{"formula": "diffusion of the pair of substitutional Mn and a vacancy on Si sites along the (110) twin boundary in MnP-type NiSi", "xc": "PBEsol", "remark": "not checked against measurements", "energy of the defect at the boundary minus that of the same defect in bulk NiSi [eV]": -1.52}